Q: What does optB88-vdW//rev-vdW-DF2 give for the reaction 1/2 [CoCl2]2(g) + HCHO(g) → Co(s) + CO(g) + 2 HCl(g) (remark: this method missed its lab check, putting depositions too far uphill)?
A: The ΔEel for the reaction is -0.17 eV, the Gibbs free energy change at 200 °C for gaseous reactants and products each at 1 bar is -1.12 eV, the Gibbs free energy change at 300 °C for gaseous reactants and products each at 1 bar is -1.29 eV and the Gibbs free energy change at 400 °C for gaseous reactants and products each at 1 bar is -1.45 eV.

Q: What does rev-vdW-DF2 give for the reaction Ni(dmap)2(g) + 2 SiH2I2(g) → NiSi2(s) + 2 CH3N(CH3)CH2C(CH3)O(g) + H2(g) + 4 HI(g) (dmap: 1-dimethylamino-2-propoxide) (remark: this method missed its lab check, putting depositions too far uphill)?
A: The ΔEel for the reaction is 2.26 eV, the Gibbs free energy change at 200 °C for gaseous reactants and products each at 1 bar is -1.21 eV, the Gibbs free energy change at 300 °C for gaseous reactants and products each at 1 bar is -1.83 eV and the Gibbs free energy change at 400 °C for gaseous reactants and products each at 1 bar is -2.45 eV.

Task: estimate the RPBE//rev-vdW-DF2 result for the reaction 6 RuSi(s) + Si3H8(g) → 3 Ru2Si3(s) + 4 H2(g) (remark: not checked against measurements).
Answer: ΔEel for the reaction -1.89 eV, Gibbs free energy change at 200 °C for gaseous reactants and products each at 1 bar -3.24 eV, Gibbs free energy change at 300 °C for gaseous reactants and products each at 1 bar -3.49 eV and Gibbs free energy change at 400 °C for gaseous reactants and products each at 1 bar -3.75 eV

Task: estimate the optB88-vdW//rev-vdW-DF2 result for the reaction Ni(EtCp)2(g) + 3 Al(N(CH3)2)3(g) → NiAl3(s) + 2 cyclo[C(CHCH3)CHCHCHCH](g) + 9 CH3NCH2(g) + 11/2 H2(g) (remark: this method missed its lab check, putting depositions too far uphill).
Answer: ΔEel for the reaction 13.20 eV, Gibbs free energy change at 200 °C for gaseous reactants and products each at 1 bar 2.40 eV, Gibbs free energy change at 300 °C for gaseous reactants and products each at 1 bar 0.54 eV and Gibbs free energy change at 400 °C for gaseous reactants and products each at 1 bar -1.33 eV

Q: What does rev-vdW-DF2 give for the reaction Ti(C6H6)2(g) + 2 SiCl4(g) + 4 H2(g) → TiSi2(s) + 2 C6H6(g) + 8 HCl(g) (remark: this method missed its lab check, putting depositions too far uphill)?
A: The ΔEel for the reaction is 4.35 eV, the Gibbs free energy change at 200 °C for gaseous reactants and products each at 1 bar is 2.13 eV, the Gibbs free energy change at 300 °C for gaseous reactants and products each at 1 bar is 1.66 eV and the Gibbs free energy change at 400 °C for gaseous reactants and products each at 1 bar is 1.20 eV.

Task: estimate the r2SCAN+rVV10//rev-vdW-DF2 result for the reaction Ru(acac)3(g) + 2 SiH3Cl(g) → RuSi(s) + 3 CH3CHO(g) + 2 CH3CCH(g) + SiCl2(g) + 3 CO(g) + 7/2 H2(g) (acac: acetylacetonate) (remark: this method missed its lab check, putting depositions too far uphill).
Answer: ΔEel for the reaction 9.69 eV, Gibbs free energy change at 200 °C for gaseous reactants and products each at 1 bar 1.68 eV, Gibbs free energy change at 300 °C for gaseous reactants and products each at 1 bar 0.20 eV and Gibbs free energy change at 400 °C for gaseous reactants and products each at 1 bar -1.27 eV

Task: estimate the rev-vdW-DF2 result for the reaction Ru(Me-amd)2(CO)2(g) + 4 (CH3)2NNH2(g) → Ru(s) + 4 CH3NCH2(g) + 8 HCN(g) + 2 CO(g) + 11 H2(g) (Me-amd: N,N'-dimethylacetamidinate) (remark: this method missed its lab check, putting depositions too far uphill).
Answer: ΔEel for the reaction 16.90 eV, Gibbs free energy change at 200 °C for gaseous reactants and products each at 1 bar 0.06 eV, Gibbs free energy change at 300 °C for gaseous reactants and products each at 1 bar -2.75 eV and Gibbs free energy change at 400 °C for gaseous reactants and products each at 1 bar -5.60 eV

Q: What does RPBE//rev-vdW-DF2 give for the reaction 2 NiAl(s) + Al(CH3CH(CH2)CH3)3(g) → Ni2Al3(s) + 21/4 C(s) + 27/4 CH4(g) (remark: this method missed its lab check, putting depositions too far uphill)?
A: The ΔEel for the reaction is -3.36 eV, the Gibbs free energy change at 200 °C for gaseous reactants and products each at 1 bar is -7.17 eV, the Gibbs free energy change at 300 °C for gaseous reactants and products each at 1 bar is -7.88 eV and the Gibbs free energy change at 400 °C for gaseous reactants and products each at 1 bar is -8.56 eV.

Q: What does optB88-vdW//rev-vdW-DF2 give for the reaction 1/2 [RhCl(PF3)2]2(g) + 1/4 [AlH(CH3)2]2(g) → Rh(s) + 1/2 Al(CH3)Cl2(g) + 2 PF3(g) + 1/2 CH4(g) (remark: this method missed its lab check, putting depositions too far uphill)?
A: The ΔEel for the reaction is -0.17 eV, the Gibbs free energy change at 200 °C for gaseous reactants and products each at 1 bar is -1.96 eV, the Gibbs free energy change at 300 °C for gaseous reactants and products each at 1 bar is -2.31 eV and the Gibbs free energy change at 400 °C for gaseous reactants and products each at 1 bar is -2.65 eV.

Task: estimate the optB88-vdW//rev-vdW-DF2 result for the reaction CoCp2(g) + 2 Al(CH3)2Cl(g) + 6 H2(g) → CoAl(s) + Al(CH3)Cl2(g) + 2 CH3CHCH2(g) + 2 C2H4(g) + CH3(g) + 2 CH4(g) (remark: this method missed its lab check, putting depositions too far uphill).
Answer: ΔEel for the reaction -2.58 eV, Gibbs free energy change at 200 °C for gaseous reactants and products each at 1 bar -1.47 eV, Gibbs free energy change at 300 °C for gaseous reactants and products each at 1 bar -1.43 eV and Gibbs free energy change at 400 °C for gaseous reactants and products each at 1 bar -1.36 eV

Q: What does optB88-vdW//rev-vdW-DF2 give for the reaction Ru(s) + Al(CH3)3(g) → RuAl(s) + 3/4 C(s) + 9/4 CH4(g) (remark: this method missed its lab check, putting depositions too far uphill)?
A: The ΔEel for the reaction is -2.40 eV, the Gibbs free energy change at 200 °C for gaseous reactants and products each at 1 bar is -2.73 eV, the Gibbs free energy change at 300 °C for gaseous reactants and products each at 1 bar is -2.80 eV and the Gibbs free energy change at 400 °C for gaseous reactants and products each at 1 bar is -2.86 eV.

Q: What does rev-vdW-DF2 give for the reaction 3 IrCp(CO)2(g) + 5/2 Si2H6(g) → Ir3Si5(s) + 3 CpH(g) + 6 CO(g) + 6 H2(g) (remark: this method missed its lab check, putting depositions too far uphill)?
A: The ΔEel for the reaction is -2.58 eV, the Gibbs free energy change at 200 °C for gaseous reactants and products each at 1 bar is -8.34 eV, the Gibbs free energy change at 300 °C for gaseous reactants and products each at 1 bar is -9.45 eV and the Gibbs free energy change at 400 °C for gaseous reactants and products each at 1 bar is -10.56 eV.

Q: What does RPBE//rev-vdW-DF2 give for the reaction MoH2Cp2(g) + 10 NH3(g) → Mo(s) + 10 HCN(g) + 16 H2(g) (remark: this method missed its lab check, putting depositions too far uphill)?
A: The ΔEel for the reaction is 18.89 eV, the Gibbs free energy change at 200 °C for gaseous reactants and products each at 1 bar is 5.67 eV, the Gibbs free energy change at 300 °C for gaseous reactants and products each at 1 bar is 3.65 eV and the Gibbs free energy change at 400 °C for gaseous reactants and products each at 1 bar is 1.59 eV.

Task: estimate the rev-vdW-DF2 result for the reaction 3 RhSi(s) + SiH4(g) → Rh3Si4(s) + 2 H2(g) (remark: not checked against measurements).
Answer: ΔEel for the reaction -0.26 eV, Gibbs free energy change at 200 °C for gaseous reactants and products each at 1 bar -0.77 eV, Gibbs free energy change at 300 °C for gaseous reactants and products each at 1 bar -0.87 eV and Gibbs free energy change at 400 °C for gaseous reactants and products each at 1 bar -0.97 eV

Task: estimate the rev-vdW-DF2 result for the reaction 3 Al(CH3)3(g) + TiI4(g) → Al3Ti(s) + 5/2 C2H6(g) + 4 CH3I(g) (remark: this method missed its lab check, putting depositions too far uphill).
Answer: ΔEel for the reaction 1.27 eV, Gibbs free energy change at 200 °C for gaseous reactants and products each at 1 bar 0.95 eV, Gibbs free energy change at 300 °C for gaseous reactants and products each at 1 bar 0.84 eV and Gibbs free energy change at 400 °C for gaseous reactants and products each at 1 bar 0.74 eV

Q: What does rev-vdW-DF2 give for the reaction Co(acac)2(g) + 2 SiH3CH3(g) → CoSi2(s) + 2 C2H4(g) + 2 C2H2(g) + 4 CO(g) + 7 H2(g) (acac: acetylacetonate) (remark: this method missed its lab check, putting depositions too far uphill)?
A: The ΔEel for the reaction is 11.06 eV, the Gibbs free energy change at 200 °C for gaseous reactants and products each at 1 bar is 1.68 eV, the Gibbs free energy change at 300 °C for gaseous reactants and products each at 1 bar is 0.04 eV and the Gibbs free energy change at 400 °C for gaseous reactants and products each at 1 bar is -1.62 eV.